According to WC, cubic LiScNiSn (F-43m) has a mean electron effective mass of 1.17 electron masses. According to r2SCAN+rVV10, tetragonal lithium aluminum selenide (P-4m2) has a mean electron effective mass of 0.22 electron masses.